DFT results

According to r2SCAN, Cd4MgSeTe4 (space group Cm) has a V/N of 33.6 Å³/atom. At the PBEsol level, Zn5S2Te3 (space group I-4m2) shows a V/N of 24.2 Å³/atom. At the SG4 level, Sn2HfBaO7 (space group C2) shows a V/N of 15.8 Å³/atom. According to PBEsol, In2GeTe6 (space group C2/c) has a V/N of 37.9 Å³/atom.